We ran PET-OMat-S (machine-learned potential) on AsGa2InN2 (Imm2) and found that its mean atomic volume is 16.6 Å³ per atom.
When Al5As2P2Sb (I-4m2) is calculated with GFN1-xTB (tight binding), the frequency of the lowest Γ-point optical mode (negative values denote imaginary frequencies) is 17.77 cm⁻¹.
We ran vdW-DF3-opt2 on PTe2Y3 (P-3m1) and found that its theoretical band gap is 0.00 eV.
We ran HSE on F2NaS2 (C2/m) and found that its bulk elastic modulus is 22 GPa.